Computed values

crystal  space group  system  functional  remark  result  lab value
ZrNb4C2N3  R3m  -  WC  -  calculated band gap 0.00 eV  -
Y2ScGaN4 (yttrium scandium gallium nitride)  R3m  -  PET-OMat-S+D3(BJ) (machine-learned potential)  -  shear modulus (Hill average) 74.20 GPa; Young's modulus (Hill average) 195.4 GPa; elastic constant C11 312.4 GPa; elastic constant C12 135.0 GPa; elastic constant C13 90.94 GPa; elastic constant C33 338.7 GPa  -
ScGa3O6 (scandium gallium oxide)  Cm  -  PW91  -  formation energy -2.30 eV per atom  -
PbGeBi2  R3m  -  rev-vdW-DF2  -  volume 34.4 Å³ per atom  -
AlAs2Ga3P2  Cm  -  GGA-PBE  -  volume 22.2 Å³ per atom  -
CoPt3Si8 (cobalt platinum silicide)  Cmmm  -  r2SCAN meta-GGA  doubtful: it includes the strain energy of another functional's geometry  formation energy -0.44 eV per atom  -
ordered Pd2Ge0.5Si0.5  Pmmn  under 6 GPa pressure  r2SCAN meta-GGA  -  longest distance from Pd to its first shell of neighbours 2.866 Å; change in volume -3.252 %  -
palladium silicide (Pd2Si)  Pnnm  -  r2SCAN+rVV10  -  calculated band gap 0.00 eV  Pd2Si (P-62m): band gap = 0 eV (a metal, no gap)